DFT results

The H interstitial neighboring Zr at the Al position in aluminum nitride (charge -1, spin 1/2, about Cs symmetry, nucleus: Al with 4 N at 1.83 to 1.91 Å, 5.31 Å from the atom with the most spin) was studied in PBEsol on HSE06 geometries, where its net spin on the atom (in its Voronoi cell) equals 0.007 electrons. Within PBEsol on HSE06 geometries, Al on Zr's site next to F on O's site in HfZrO4 (Pc) (polar orthorhombic phase, Hf and Zr in alternate (001) planes, charge -1, spin 1/2, on the O site with 1 Hf and 2 Zr at a mean 2.11 Å, about C1 symmetry, nucleus: Hf with 7 O at 2.05 to 2.25 Å, 3.44 Å from the atom with the most spin) is found to have a net spin on the atom (in its Voronoi cell) of 0.022 electrons. P on Si's site next to a vacancy of Si in 3C-SiC (F-43m) (3C polytype, charge 0, spin 3/2, about Cs symmetry, nucleus: Si with 4 C at 1.84 to 1.90 Å, 1.84 Å from the atom with the most spin, mean of 2 alike) was studied in r2SCAN on HSE06 geometries, where its net spin on the atom (in its Voronoi cell) equals 0.006 electrons. Within r2SCAN on HSE06 geometries, Y at the Hf position neighboring Ti at the Hf position in ferroelectric orthorhombic hafnia (charge 0, spin 1/2, about C1 symmetry, nucleus: Ti with 7 O at 1.88 to 2.29 Å, part of the defect, 2.15 Å from the atom with the most spin) (remark: a lower, rearranged state exists; the electron may be partly the host's own) is found to have a net spin on the atom (in its Voronoi cell) of -0.033 electrons. Within DD-PBE0 on HSE06 geometries, Al at the Si position neighboring Al at the Si position in sinoite (disilicon dinitride oxide) (charge +1, spin 3/2, about C1 symmetry, nucleus: Si with 1 O at 1.61 Å and 3 N at 1.70 to 1.77 Å, 3.51 Å from the atom with the most spin) is found to have a net spin on the atom (in its Voronoi cell) of -0.003 electrons. A missing Ga atom neighboring Sn at the Ga position in gallium(III) arsenide (charge 0, spin 1, about Cs symmetry, nucleus: As with 3 Ga at 2.44 to 2.46 Å, 3.71 Å from the atom with the most spin, mean of 2 alike) was studied in DD-PBE0 on HSE06 geometries (remark: probably depends on the cell's size), where its net spin on the atom (in its Voronoi cell) equals 0.280 electrons. Within DD-PBE0 on HSE06 geometries, the H interstitial neighboring Hf at the La position in A-type lanthana (charge -1, spin 1/2, about Cs symmetry, nucleus: La with 7 O at 2.34 to 2.76 Å, 3.75 Å from the atom with the most spin) (remark: a lower, rearranged state exists; the cell is far too small for this state) is found to have a net spin on the atom (in its Voronoi cell) of 0.086 electrons. Within hybrid DFT (HSE06), the Cr interstitial neighboring Au on a lattice site in silicon (charge -1, spin 2, about Cs symmetry, nucleus: Si with 3 Si at 2.34 to 2.36 Å, 1 Au at 2.48 Å and 1 Cr at 2.68 Å, 2.68 Å from the atom with the most spin, mean of 2 alike) (remark: sensitive to the k-mesh) is found to have a net spin on the atom (in its Voronoi cell) of -0.097 electrons, a net s spin on the atom (in its PAW sphere) of -0.015 electrons, a net p spin on the atom (in its PAW sphere) of -0.048 electrons and a net d spin on the atom (in its PAW sphere) of 0.004 electrons. Interstitial vanadium (V, which isn't a vacancy) in zinc-blende SiGe (F-43m) (an ordered alloy, charge +2, spin 3/2, about Td symmetry, nucleus: Ge with 4 Si at 2.40 to 2.46 Å and 1 V at 2.82 Å, 2.82 Å from the atom with the most spin, mean of 6 alike) was studied in DD-PBE0 on HSE06 geometries, where its net spin on the atom (in its Voronoi cell) equals 0.062 electrons. Within r2SCAN on HSE06 geometries, the H interstitial neighboring N at the P position in gallium(III) phosphide (charge 0, spin 1/2, about C3v symmetry, nucleus: P with 4 Ga at 2.36 Å, 9.97 Å from the atom with the most spin, mean of 3 alike) is found to have a net spin on the atom (in its Voronoi cell) of 0.002 electrons. A P antisite on the In site neighboring N at the P position in indium(III) phosphide (charge +1, spin 1/2, about C3v symmetry, nucleus: P with 3 P at 2.26 Å, part of the defect, 3.23 Å from the atom with the most spin) was studied in DD-PBE0 on HSE06 geometries (remark: this charge is never the stable one), where its net spin on the atom (in its Voronoi cell) equals 0.059 electrons. Y on a lattice site in carbon (No. 227) (charge 0, spin 1/2, about Cs symmetry, nucleus: C with 4 C at 1.51 to 1.56 Å, 2.19 Å from the atom with the most spin, mean of 2 alike) was studied in r2SCAN on HSE06 geometries, where its net spin on the atom (in its Voronoi cell) equals 0.025 electrons. C at the O position neighboring C at the O position in baddeleyite (zirconium dioxide) (charge -1, spin 1/2, on the O site with 4 Zr at a mean 2.21 Å and the O site with 3 Zr at a mean 2.09 Å, about C1 symmetry, nucleus: Zr with 5 O at 2.04 to 2.51 Å and 2 C at 2.14 to 2.18 Å, 2.18 Å from the atom with the most spin) was studied in hybrid DFT (HSE06) (remark: this charge is never the stable one), where its net spin on the atom (in its Voronoi cell) equals 0.018 electrons, its net d spin on the atom (in its PAW sphere) equals 0.009 electrons and its net f spin on the atom (in its PAW sphere) equals 0.001 electrons. Within hybrid DFT (HSE06), Ge on Al's site next to Hf on Al's site in alpha-Al2O3 (R-3c) (charge +1, spin 1/2, about C3 symmetry, nucleus: Hf with 6 O at 2.03 to 2.06 Å, part of the defect, 2.78 Å from the atom with the most spin) (remark: this charge is never the stable one) is found to have a net spin on the atom (in its Voronoi cell) of 0.022 electrons and a net d spin on the atom (in its PAW sphere) of 0.014 electrons. B on Si's site next to F on O's site in HfSiO4 (I41/amd) (charge +1, spin 1/2, about Cs symmetry, nucleus: Si with 4 O at 1.62 to 1.63 Å, 3.2 Å from the atom with the most spin) was studied in hybrid DFT (HSE06), where its net spin on the atom (in its Voronoi cell) equals -0.001 electrons. Ni at the Ti position in anatase titania (charge +2, spin 1, about C2 symmetry, nucleus: Ti with 6 O at 1.87 to 2.37 Å, 2.37 Å from the atom with the most spin, mean of 2 alike) was studied in hybrid DFT (HSE06) (remark: a lower, rearranged state exists), where its net spin on the atom (in its Voronoi cell) equals -0.008 electrons, its net p spin on the atom (in its PAW sphere) equals -0.002 electrons and its net d spin on the atom (in its PAW sphere) equals -0.006 electrons. Within r2SCAN on HSE06 geometries, Be at the Ga position neighboring Be at the Ga position in β-gallium(III) oxide (No. 12) (charge -1, spin 1/2, on the Ga site with 4 O at a mean 1.84 Å and the Ga site with 4 O at a mean 1.84 Å, about Cs symmetry, nucleus: Ga with 6 O at 1.92 to 2.12 Å, 2.12 Å from the atom with the most spin) is found to have a net spin on the atom (in its Voronoi cell) of -0.007 electrons. Within r2SCAN on HSE06 geometries, Y on a lattice site in germanium (at the measured lattice, charge 0, spin 1/2, about C3v symmetry, nucleus: Ge with 4 Ge at 2.45 to 2.48 Å, 4.35 Å from the atom with the most spin, mean of 3 alike) (remark: this charge is never the stable one; probably depends on the cell's size; sensitive to the k-mesh) is found to have a net spin on the atom (in its Voronoi cell) of 0.026 electrons. A Si antisite on the N site neighboring a Si antisite on the N site in beta-silicon nitride (No. 176) (charge -1, spin 1/2, on the N site with 3 Si at a mean 1.73 Å and the N site with 3 Si at a mean 1.73 Å, about C1 symmetry, nucleus: Si with 4 N at 1.72 to 1.80 Å, 2.7 Å from the atom with the most spin) was studied in r2SCAN on HSE06 geometries (remark: this charge is never the stable one), where its net spin on the atom (in its Voronoi cell) equals 0.151 electrons. W at the In position neighboring Li at the Zn position in IGZO (No. 10) (Ga and Zn ordered in rows, charge 0, spin 1, on the In site with 6 O at a mean 2.19 Å, about C1 symmetry, nucleus: W with 6 O at 1.98 to 2.13 Å, part of the defect and with the most spin) was studied in hybrid DFT (HSE06) (remark: sensitive to the k-mesh), where its net spin on the atom (in its Voronoi cell) equals 1.534 electrons, its net s spin on the atom (in its PAW sphere) equals 0.118 electrons, its net p spin on the atom (in its PAW sphere) equals 0.004 electrons, its net d spin on the atom (in its PAW sphere) equals 1.450 electrons and its net f spin on the atom (in its PAW sphere) equals 0.001 electrons. Within PBEsol on HSE06 geometries, a missing Ge atom neighboring Hf at the Ge position in alpha-quartz germania (charge -1, spin 1/2, about C1 symmetry, nucleus: Hf with 6 O at 1.97 to 2.57 Å, part of the defect, 2.57 Å from the atom with the most spin) is found to have a net spin on the atom (in its Voronoi cell) of -0.004 electrons.